Calculated properties

splitting of adsorbed O<sub>2</sub> into 2 oxygen adatoms on the (211) surface of rhodium precovered with 1.7 ethylcyclopentadienyl ligands per square nanometer, slab area 1.78 × 10⁻¹⁴ cm² per cell by harmonic transition-state theory on r²SCAN+rVV10//rev-vdW-DF2 (remark: the same calculation in rev-vdW-DF2 missed its lab check on clean surfaces' barriers; it may split as it lands; the slab's lower magnetic state isn't used) -> log10(k<sub>f</sub>/s⁻¹) at 200 °C 10.6, log10(k<sub>f</sub>/s⁻¹) at 300 °C 11.0, log10(k<sub>f</sub>/s⁻¹) at 400 °C 11.3